Calculated properties

## gas-phase dissociative ionization e⁻ + GeCl2(py) → GeCl2⁺ + pyridine + 2 e⁻, py: pyridine
r2SCAN-D4//ωB97X-D3(BJ) results
remark: not checked against measurements
thermochemical threshold at 0 K: 11.02 eV

## the gas-phase dissociative ionization e⁻ + Nb(NtBu)Br2 → NbBr2 + NtBu⁺ (rearranged) + 2 e⁻
r2SCAN-D4//ωB97X-D3(BJ) results
remark: not checked against measurements
thermochemical threshold at 0 K: 11.22 eV

## the gas-phase dissociative electron attachment e⁻ + FeBr(CO)2 → Fe(CO)2 + Br⁻
CCSD(T)//ωB97X-D3(BJ) results
remark: not checked against measurements; a ground state's spin is unsure; spin-contaminated
thermochemical threshold at 0 K: 0.18 eV

## Hf(OH)2 + Cl⁺ + 2e⁻ channel in the electron ionization of gas-phase HfCl(OH)2
r2SCAN-D4//ωB97X-D3(BJ) results
remark: not checked against measurements
thermochemical threshold at 0 K: 18.68 eV